- dissociation of Al(CH3CH(CH2)CH3)2I* into Al(CH3CH(CH2)CH3)2* and I* on Al/Sc-terminated Al3Sc(111): harmonic transition-state theory on rev-vdW-DF2 (remark: this method missed its lab check on barriers; an adsorbate has partly split) log10 of the forward rate constant in s⁻¹ (200 °C) 11.9, log10 of the forward rate constant in s⁻¹ (300 °C) 12.0, log10 of the forward rate constant in s⁻¹ (400 °C) 12.0
- wurtzite Al0.67Sc0.33N with B on 8.33% of the cation sites, stress-free, one quasi-random Al28Sc16B4N48 cell, single domain: r2SCAN meta-GGA (remark: not checked against measurements) elastic constant C11 302 GPa, elastic constant C12 149 GPa, elastic constant C13 122 GPa, elastic constant C33 197 GPa, elastic constant C44 98 GPa
- a-TiO2 with an OH site density of 4.1 sites/nm², reaction [C2H3O2]* + MoO2Cl2 → Cl* + [C2H3O2]MoO2Cl* at a full inhibitor layer of acetic acid (bound by AcOH + OH* → C2H3O2* + H2O; 4.1 per nm²), less one molecule per cell,, cell footprint 1.46 nm²: optB88-vdW//r2SCAN+rVV10 (remark: not checked against measurements; one patch of a glass that a learned potential made) reaction energy (from the separated reactants to the adsorbed products) -0.64 eV
- 6.9 F atoms per nm² between two CsCl-type NiAl(110) crystals, stack given from the bottom upwards, close-packed rows aligned: r2SCAN meta-GGA (remark: an idealized interface; a lower structure may exist) mean Bader charge of the interlayer's F atoms -1.00 e, shortest F-Al distance 1.82 Å, shortest F-Ni distance 2.42 Å
- isolated neutral H–Sc atom pair, lowest-lying state found, classical elastic scattering, repulsive part of the interaction, vs. relative kinetic energy: scalar-relativistic LDA (remark: not checked against measurements) momentum-transfer cross section (at 100 eV) 0.805 Å², momentum-transfer cross section (at 300 eV) 0.353 Å², momentum-transfer cross section (at 1000 eV) 0.106 Å², momentum-transfer cross section (at 3000 eV) 0.0281 Å²
- hydrogen-terminated germanium (100)-(2×1) with one hydrogen atom at each end of every dimer, band of the rock of CH3 bonded to Si (mixed with the antisymmetric Si-C stretch of CH3 bonded to Si; the 3rd highest in wavenumber of 3 such; 3 modes per cell) at the reacting site after the step Ge-H* + SiMe3(NMe2) → Ge-SiMe3* + HNMe2, cell covering 1.3 square nanometres: GGA-PBEsol (remark: not checked against measurements; the product may have lower forms; rough, from few k-points) infrared intensity (per cell, summed over both in-plane directions) 28 km/mol
- polar orthorhombic (Pca21) ZrO2 with Ba on 3.12% of the cation sites and compensating vacancies on 1.56% of the O sites, (001) film at +3% biaxial strain, one quasi-random Zr31BaO63 cell, uniform polarization reversal with oxygen crossing the cation planes, through Pbcm: GGA-PBEsol (remark: the same calculation in r2SCAN+rVV10 missed its lab check; real films switch at far lower fields) intrinsic coercive field from the path's steepest slope (forward) 14.1 MV/cm, intrinsic coercive field from the path's steepest slope (backward) 14.1 MV/cm
- NO coadsorbed with EtCp on Ru(0001) (EtCp preadsorbed at 1.9 nm⁻²), 1.59 nm² of surface per periodic cell: rev-vdW-DF2 net Bader charge on the adsorbate -0.78 e, work function change on adsorption 0.25 eV, highest harmonic wavenumber of the adsorbate 1317 cm-1
- isolated neutral Ta–Bi atom pair, most stable electronic state found, E = 0 for the dissociated atoms: scalar-relativistic r2SCAN (remark: not checked against measurements) interaction energy (0.45 Å apart) 7970.5 eV, interaction energy (0.5 Å apart) 5541.1 eV, interaction energy (0.6 Å apart) 2859.3 eV, interaction energy (0.7 Å apart) 1593.0 eV, interaction energy (0.8 Å apart) 928.6 eV, interaction energy (0.9 Å apart) 562.4 eV
- (O2)_i in low-density a-InGaZnO4 (ρ = 5.24 g cm⁻³), at the edge of a void, where it stays an S = 1 O2 molecule at net charge 0, neither O attached to a metal atom: HSE06 (relaxed in HSE06) (remark: a learned potential made the glass; not checked against measurements, and a related check on crystals missed; one site in one model; includes a lasting rearrangement of the glass) transition level below conduction band (0/-2) 0.45 eV, transition level below conduction band (0/-1) 0.63 eV, transition level below conduction band (-1/-2) 0.27 eV
- 2×1-reconstructed Si(100) with both atoms of each dimer terminated by one H apiece, SiH2I2 adsorbed, in-plane cell area 1.18 nm², pressure of the gas 10 Pa: transition-state theory on optB88-vdW//r2SCAN+rVV10 (remark: not checked against measurements) log10 of the equilibrium fractional coverage by the intact molecule, ignoring reactions (250 °C) -9.0
- amorphous mixed oxide of indium, gallium and zinc in the atomic proportions 4:2:3, O atom (bonded to 3 In and 1 Zn; 2.91 Å from the defect) at interstitial H (charge +1; as a hydroxyl; nearest metals Zn at 2.4 Å, Zn at 2.5 Å, Ga at 2.6 Å, In at 2.7 Å and In at 2.8 Å): HSE06 on r2SCAN geometries (remark: such values missed their lab check; a learned potential made the glass; the sign means little, as η is near 1) quadrupole coupling C_Q of ¹⁷O -0.79 MHz